DFT results

Formula & Symmetry & Case & Functional & Result \\
\hline
CsKSn$_2$As$_2$ & P3m1 & - & PET-OMat-S+D3(BJ) (machine-learned potential) & min. optical phonon freq. at Γ (imag. as negative) 36.37 cm^-1 \\
Pb$_2$SSe & - & 2D sheet, strained -0.8% along both in-plane axes & DFT-PBEsol & total energy per atom referenced to zero strain 1.579 meV per atom; average in-plane stress (tensile positive) -0.673 N/m \\
Ta$_2$TiSiC$_4$ & P3m1 & P3m1 configuration, 30% heteroatomic pairs & MACE-MPA-0 (machine-learned potential) & C$_{44}$ 49.51 GPa; maximum phonon frequency at Γ (simulation cell) 583.5 cm^-1; total energy with respect to the P3m1 configuration with 40% unlike-atom pairs 10.97 meV per atom; polycrystalline Poisson's ratio ν (Hill average) 0.342; v$_L$ (polycrystal) 5.722 km s⁻¹; transverse elastic wave velocity in the polycrystal 2.804 km s⁻¹ \\
Cs$_3$ErV$_2$O$_8$ & P$\bar{3}$m1 & - & DFT-r2SCAN & net magnetic moment μ 0.21 Bohr magnetons per atom \\